{"formula": "Li2V2SeTe3", "sg": "P3m1, no. 156", "case": "at 4 GPa", "xc": "DFT-HSE06", "computed minimum direct band gap [eV]": 0.398}
{"formula": "InAl4PAs4", "sg": "Imm2, no. 44", "xc": "SCAN", "computed minimum direct band gap [eV]": 1.602}
{"formula": "InAl3Te4", "sg": "P63mc, no. 186", "xc": "HSE06+D3(BJ)", "computed minimum direct band gap [eV]": 1.986, "median ħω of optical transitions [eV]": 4.764}
{"formula": "Ge3SiC4", "sg": "P-6m2, no. 187", "xc": "CAM-B3LYP", "computed minimum direct band gap [eV]": 4.785}
{"formula": "Si", "sg": "C2/m, no. 12", "case": "+3.6% biaxial strain in (010), no Poisson relaxation", "measured": "unstrained Si (Fd-3m): smallest direct gap = 3.4 eV (300 K)", "xc": "DFT-r2SCAN", "computed minimum direct band gap [eV]": 1.206}
{"formula": "ScSb2O4Cl", "sg": "P4/mmm, no. 123", "case": "with the lattice vectors of LuSb2O4Cl", "xc": "HSE12", "computed minimum direct band gap [eV]": 2.724}
{"formula": "orthorhombic Sb2Se3", "case": "shear strain of +3% between the [001] and [010] directions", "measured": "unstrained Sb2Se3 (orthorhombic, Pnma): smallest direct gap = 1.17 eV (298 K)", "xc": "rev-vdW-DF2", "computed minimum direct band gap [eV]": 0.787}
{"formula": "Mo2VReTe8", "sg": "Imm2, no. 44", "case": "ε_biax = +2% in the (010) plane", "xc": "evGW@r2SCAN", "computed minimum direct band gap [eV]": 1.082}